First-principles data

Q: What does rev-vdW-DF2 give for SnZnTe₂ (P6̄m2)?
A: The E_f is -0.15 eV/atom.

Task: estimate the DFT (PBE) result for Zr₂PbSnO₆ (Pmm2).
Answer: maximum first-shell bond length around zirconium 2.391 Å

Q: What does PET-OMAD-S (machine-learned potential) give for AlY₂Si₂ (Immm) (uniaxial [010] strain of +3%)?
A: The strain energy Es is 6.368 meV/atom and the uniaxial stress (tension positive) is 3.362 GPa.

Task: estimate the DFT (PBE) result for ordered AlP₀.₅As₀.₅ (R3̄m) (biaxially strained by +1% in the (0001) plane).
Answer: density of states within about 0.2 eV of the Fermi energy 0.357 states/eV per atom, mean magnitude of the group velocity on the Fermi surface 6.798 10⁵ m/s, strain energy Es 1.660 meV/atom and average in-plane stress (σxx + σyy)/2 (tensile > 0) 1.445 GPa

Q: What does MACE-MPA-0 (machine-learned potential) give for SnAuAg₂ (Pmm2) (remark: without LO-TO splitting)?
A: The highest-frequency Γ mode without LO–TO splitting is 129 cm^-1.

Q: What does DFT-LDA give for HfSiC2 (Pmm2)?
A: The density of states within about 0.2 eV of the Fermi energy is 0.361 states/eV per atom and the mean magnitude of the group velocity on the Fermi surface is 6.137 10⁵ m/s.

Q: What does DFT (PBEsol) give for GeMgSeTe (P4/mmm) (remark: without LO-TO splitting)?
A: The highest-frequency Γ mode without LO–TO splitting is 257 cm^-1.

Task: estimate the DFT (PBE) result for ordered K₀.₅Na₀.₅HS (Pm) (biaxially strained by -0.5% in the (001) plane).
Answer: b-axis length 4.924 Å, c-axis length 6.344 Å, crystallographic density Dx 1.645 g/cm³, mean nearest-neighbour distance 1.860 Å, shortest H–neighbor distance in the first coordination shell 1.355 Å and maximum first-shell bond length around hydrogen 1.356 Å